{"compound": "one Ta atom on free-standing monolayer h-BN with a four-atom hole (one B and its three neighbours)", "method": "rev-vdW-DF2 on r2SCAN+rVV10 geometries", "remark": "the same calculation in r2SCAN+rVV10 missed its lab check", "binding energy at the most stable site, relative to the free atom (positive = bound) [eV]": 4.10, "transition-state energy for penetration relative to the free atom [eV]": -4.08, "energy of the lowest-energy site referenced to the adatom on the pristine sheet [eV]": -3.44, "energy change from an adatom on the pristine sheet to the transition state for crossing the sheet [eV]": -3.42}
{"compound": "Al", "space_group": "Fm-3m", "system": "Mn_Al–F_Al pair (with F off-center), 108-atom host supercell", "method": "r2SCAN", "remark": "this method missed its lab check on indium's pairs in Cu and Ag; may include binding to the vacancy beside F; may not be converged with the k-mesh", "binding energy (most stable structure identified, positive for attraction and negative for repulsion) [eV]": 0.062}
{"compound": "one Rh atom on suspended single-layer 1H-MoS2 containing one Mo vacancy", "method": "HSE06+rVV10 on r2SCAN+rVV10 geometries", "remark": "the same calculation in r2SCAN+rVV10 missed its lab check", "binding energy at the most stable site, relative to the free atom (positive = bound) [eV]": 9.39, "transition-state energy for penetration relative to the free atom [eV]": -5.32, "energy of the lowest-energy site referenced to the adatom on the pristine sheet [eV]": -6.75, "energy change from an adatom on the pristine sheet to the transition state for crossing the sheet [eV]": -2.68}
{"compound": "Cu", "space_group": "Fm-3m", "system": "substitutional Si-Cl pair (both on Cu sites), 108-atom host supercell", "method": "r2SCAN", "remark": "this method missed its lab check on indium's pairs in Cu and Ag", "binding energy (most stable structure identified, positive for attraction and negative for repulsion) [eV]": 0.078}
{"compound": "one V atom on free-standing monolayer h-BN with a single B vacancy whose 3 rim atoms are replaced by O", "method": "HSE06+rVV10 on r2SCAN+rVV10 geometries", "remark": "the same calculation in r2SCAN+rVV10 missed its lab check", "binding energy at the most stable site, relative to the free atom (positive = bound) [eV]": 0.68, "transition-state energy for penetration relative to the free atom [eV]": 1.22, "energy of the lowest-energy site referenced to the adatom on the pristine sheet [eV]": -0.13, "energy change from an adatom on the pristine sheet to the transition state for crossing the sheet [eV]": 1.77}
{"compound": "one Ca atom on free-standing graphene with a six-atom hole (one ring) whose 6 rim atoms each carry one H", "method": "r2SCAN+rVV10", "remark": "this method missed its lab check", "binding energy at the most stable site, relative to the free atom (positive = bound) [eV]": 1.23, "transition-state energy for penetration relative to the free atom [eV]": 0.20, "energy at the most stable site relative to bulk Ca [eV]": 1.00, "transition-state energy for passing through the sheet, relative to bulk Ca [eV]": 2.44, "energy of the lowest-energy site referenced to the adatom on the pristine sheet [eV]": -0.04, "energy change from an adatom on the pristine sheet to the transition state for crossing the sheet [eV]": 1.39}
{"compound": "single Li atom on suspended pristine single-layer 1H-MoS2, 4% biaxial tension applied", "method": "HSE06+rVV10 on r2SCAN+rVV10 geometries", "remark": "the same calculation in r2SCAN+rVV10 missed its lab check", "binding energy at the most stable site, relative to the free atom (positive = bound) [eV]": 2.63, "transition-state energy for penetration relative to the free atom [eV]": 0.44}
{"compound": "one Ti atom on free-standing pristine graphene", "method": "HSE06+rVV10 on r2SCAN+rVV10 geometries", "remark": "the same calculation in r2SCAN+rVV10 missed its lab check", "binding energy at the most stable site, relative to the free atom (positive = bound) [eV]": 1.34, "transition-state energy for penetration relative to the free atom [eV]": 5.94}
{"compound": "one Pd atom on a perfect, vacancy-free 1H-MoTe2 ML sheet (freestanding)", "method": "r2SCAN+rVV10", "remark": "this method missed its lab check", "binding energy at the most stable site, relative to the free atom (positive = bound) [eV]": 2.87, "transition-state energy for penetration relative to the free atom [eV]": -1.84, "energy at the most stable site relative to bulk Pd [eV]": 1.57, "transition-state energy for passing through the sheet, relative to bulk Pd [eV]": 2.60}
{"compound": "Sb (single atom) / free-standing pristine 1L 1T-PtS2", "method": "r2SCAN+rVV10", "remark": "this method missed its lab check; may not be converged", "binding energy at the most stable site, relative to the free atom (positive = bound) [eV]": 0.94, "transition-state energy for penetration relative to the free atom [eV]": 2.07, "energy at the most stable site relative to bulk Sb [eV]": 1.85, "transition-state energy for passing through the sheet, relative to bulk Sb [eV]": 4.86}
{"compound": "Al (single atom) / free-standing pristine 1L 1T-TiS2", "method": "HSE06+rVV10 on r2SCAN+rVV10 geometries", "remark": "the same calculation in r2SCAN+rVV10 missed its lab check", "binding energy at the most stable site, relative to the free atom (positive = bound) [eV]": 3.33, "transition-state energy for penetration relative to the free atom [eV]": -1.30}
{"compound": "Y (single atom) / free-standing pristine 1L 1T-SnS2", "method": "rev-vdW-DF2 on r2SCAN+rVV10 geometries", "remark": "the same calculation in r2SCAN+rVV10 missed its lab check; may not be converged", "binding energy at the most stable site, relative to the free atom (positive = bound) [eV]": 7.78}
{"compound": "Ru (single atom) / free-standing pristine 1L 1T-HfSe2", "method": "rev-vdW-DF2 on r2SCAN+rVV10 geometries", "remark": "the same calculation in r2SCAN+rVV10 missed its lab check; may not be converged", "binding energy at the most stable site, relative to the free atom (positive = bound) [eV]": 4.87, "transition-state energy for penetration relative to the free atom [eV]": -3.56}
{"compound": "RuAl", "space_group": "Pm-3m", "system": "O-O pair (interstitial O), CsCl type structure, 108-site supercell", "method": "r2SCAN", "remark": "not checked against measurements; the interaction reaches far, so further shells and periodic images may matter", "binding energy (most stable structure identified, positive for attraction and negative for repulsion) [eV]": -0.221}
{"compound": "single Ni adatom on suspended graphene with a Stone–Wales (55-77) defect", "method": "r2SCAN+rVV10", "remark": "this method missed its lab check", "binding energy at the most stable site, relative to the free atom (positive = bound) [eV]": 1.61, "transition-state energy for penetration relative to the free atom [eV]": 1.28, "energy at the most stable site relative to bulk Ni [eV]": 3.24, "transition-state energy for passing through the sheet, relative to bulk Ni [eV]": 6.13, "energy of the lowest-energy site referenced to the adatom on the pristine sheet [eV]": -0.41, "energy change from an adatom on the pristine sheet to the transition state for crossing the sheet [eV]": 2.47}
{"compound": "one Ti atom on free-standing monolayer 1H-MoS2 with a vacancy of one Mo and all its six S neighbours", "method": "HSE06+rVV10 on r2SCAN+rVV10 geometries", "remark": "the same calculation in r2SCAN+rVV10 missed its lab check; the empty opening is metastable", "binding energy at the most stable site, relative to the free atom (positive = bound) [eV]": 6.16, "energy of the lowest-energy site referenced to the adatom on the pristine sheet [eV]": -3.94}
{"compound": "one copper atom on free-standing monolayer 1H-WS2 with oxygen in place of one sulfur of the upper face", "method": "r2SCAN+rVV10", "remark": "this method missed its lab check", "binding energy at the most stable site, relative to the free atom (positive = bound) [eV]": 1.43, "transition-state energy for penetration relative to the free atom [eV]": 3.31, "energy at the most stable site relative to bulk Cu [eV]": 2.71, "transition-state energy for passing through the sheet, relative to bulk Cu [eV]": 7.45, "energy of the lowest-energy site referenced to the adatom on the pristine sheet [eV]": 0.02, "energy change from an adatom on the pristine sheet to the transition state for crossing the sheet [eV]": 4.76}
{"compound": "one Pb atom on suspended single-layer 1H-MoS2 containing one Mo vacancy", "method": "rev-vdW-DF2 on r2SCAN+rVV10 geometries", "remark": "the same calculation in r2SCAN+rVV10 missed its lab check", "binding energy at the most stable site, relative to the free atom (positive = bound) [eV]": 3.86, "transition-state energy for penetration relative to the free atom [eV]": -2.64, "energy of the lowest-energy site referenced to the adatom on the pristine sheet [eV]": -2.70, "energy change from an adatom on the pristine sheet to the transition state for crossing the sheet [eV]": -1.47}
{"compound": "one K atom on a free-standing trigonal-prismatic (1H) MoTe2 monolayer lacking one Te atom in the upper face and the Te atom directly beneath it", "method": "rev-vdW-DF2 on r2SCAN+rVV10 geometries", "remark": "the same calculation in r2SCAN+rVV10 missed its lab check", "binding energy at the most stable site, relative to the free atom (positive = bound) [eV]": 2.12, "energy of the lowest-energy site referenced to the adatom on the pristine sheet [eV]": -0.92}
{"compound": "Y (single atom) / free-standing pristine 1L 1T-PtS2", "method": "RPBE on r2SCAN+rVV10 geometries", "remark": "the same calculation in r2SCAN+rVV10 missed its lab check", "binding energy at the most stable site, relative to the free atom (positive = bound) [eV]": 5.38, "transition-state energy for penetration relative to the free atom [eV]": -2.72}
{"compound": "single Li atom on freestanding 1H-WSe2 monolayer with two adjacent Se vacancies in the top Se layer", "method": "RPBE on r2SCAN+rVV10 geometries", "remark": "the same calculation in r2SCAN+rVV10 missed its lab check", "binding energy at the most stable site, relative to the free atom (positive = bound) [eV]": 2.01, "transition-state energy for penetration relative to the free atom [eV]": 1.85, "energy of the lowest-energy site referenced to the adatom on the pristine sheet [eV]": -1.33, "energy change from an adatom on the pristine sheet to the transition state for crossing the sheet [eV]": 2.53}
{"compound": "single Li adatom on suspended graphene containing a divacancy with its 4 edge atoms alternately replaced by N and O", "method": "r2SCAN+rVV10", "remark": "this method missed its lab check", "binding energy at the most stable site, relative to the free atom (positive = bound) [eV]": 4.11, "energy at the most stable site relative to bulk Li [eV]": -2.49, "energy of the lowest-energy site referenced to the adatom on the pristine sheet [eV]": -2.72}
{"compound": "Pd adatom on free-standing 1H-WSe2 monolayer with a WSe_3 vacancy cut from the upper face, one W removed with three of its Se neighbours", "method": "HSE06+rVV10 on r2SCAN+rVV10 geometries", "remark": "the same calculation in r2SCAN+rVV10 missed its lab check", "binding energy at the most stable site, relative to the free atom (positive = bound) [eV]": 4.46, "transition-state energy for penetration relative to the free atom [eV]": -3.98, "energy of the lowest-energy site referenced to the adatom on the pristine sheet [eV]": -2.58, "energy change from an adatom on the pristine sheet to the transition state for crossing the sheet [eV]": -2.10}
{"compound": "Ta", "space_group": "Im-3m", "system": "interstitial-interstitial H–N complex, supercell of 108 sites, d(H–N) = 2.57 Å, 2 host neighbors in common, CN(H–Ta) = 4, CN(N–Ta) = 6", "method": "PBEsol on rescaled r2SCAN geometries", "remark": "not checked against measurements", "binding energy Eb (positive values indicate an attractive interaction) [eV]": -0.083}
{"compound": "single W adatom on suspended graphene containing a divacancy with its 4 edge atoms alternately replaced by N and O", "method": "HSE06+rVV10 on r2SCAN+rVV10 geometries", "remark": "the same calculation in r2SCAN+rVV10 missed its lab check; a lower state that displaces an atom of the sheet isn't counted", "binding energy at the most stable site, relative to the free atom (positive = bound) [eV]": 5.44, "energy of the lowest-energy site referenced to the adatom on the pristine sheet [eV]": -4.88}
{"compound": "Pb (single atom) / free-standing pristine 1L 1T-TiS2", "method": "r2SCAN+rVV10", "remark": "this method missed its lab check", "binding energy at the most stable site, relative to the free atom (positive = bound) [eV]": 3.29, "transition-state energy for penetration relative to the free atom [eV]": 1.76, "energy at the most stable site relative to bulk Pb [eV]": -0.19, "transition-state energy for passing through the sheet, relative to bulk Pb [eV]": 4.87}
{"compound": "one Au atom on free-standing monolayer 1H-MoSe2 with two Se vacancies, one in each face and as close as they can be", "method": "RPBE on r2SCAN+rVV10 geometries", "remark": "the same calculation in r2SCAN+rVV10 missed its lab check", "binding energy at the most stable site, relative to the free atom (positive = bound) [eV]": 1.80, "transition-state energy for penetration relative to the free atom [eV]": 0.83, "energy of the lowest-energy site referenced to the adatom on the pristine sheet [eV]": -1.47, "energy change from an adatom on the pristine sheet to the transition state for crossing the sheet [eV]": 1.15}
{"compound": "one Mo atom on a perfect, vacancy-free 1H-WSe2 ML sheet (freestanding)", "method": "HSE06+rVV10 on r2SCAN+rVV10 geometries", "remark": "the same calculation in r2SCAN+rVV10 missed its lab check; a lower state that displaces an atom of the sheet isn't counted", "binding energy at the most stable site, relative to the free atom (positive = bound) [eV]": 1.24}
{"compound": "one Zr atom on a perfect, vacancy-free 1H-TaS2 ML sheet (freestanding)", "method": "rev-vdW-DF2", "remark": "the same calculation in r2SCAN+rVV10 missed its lab check", "binding energy at the most stable site, relative to the free atom (positive = bound) [eV]": 7.47, "transition-state energy for penetration relative to the free atom [eV]": -3.56, "energy at the most stable site relative to bulk Zr [eV]": -1.12, "transition-state energy for passing through the sheet, relative to bulk Zr [eV]": 2.80}
{"compound": "one Sc atom on free-standing monolayer 1T-ZrS2 with one S vacancy in the upper face", "method": "rev-vdW-DF2 on r2SCAN+rVV10 geometries", "remark": "the same calculation in r2SCAN+rVV10 missed its lab check", "binding energy at the most stable site, relative to the free atom (positive = bound) [eV]": 4.98, "energy of the lowest-energy site referenced to the adatom on the pristine sheet [eV]": -0.05}
{"compound": "single Mo adatom on a free-standing pristine GaS monolayer", "method": "HSE06+rVV10 on r2SCAN+rVV10 geometries", "remark": "the same calculation in r2SCAN+rVV10 missed its lab check", "binding energy at the most stable site, relative to the free atom (positive = bound) [eV]": 2.65}
{"compound": "one Ru atom on free-standing graphene with a single C vacancy", "method": "r2SCAN+rVV10", "remark": "this method missed its lab check", "binding energy at the most stable site, relative to the free atom (positive = bound) [eV]": 8.54, "transition-state energy for penetration relative to the free atom [eV]": -4.51, "energy at the most stable site relative to bulk Ru [eV]": -1.87, "transition-state energy for passing through the sheet, relative to bulk Ru [eV]": 2.16, "energy of the lowest-energy site referenced to the adatom on the pristine sheet [eV]": -7.10, "energy change from an adatom on the pristine sheet to the transition state for crossing the sheet [eV]": -3.07}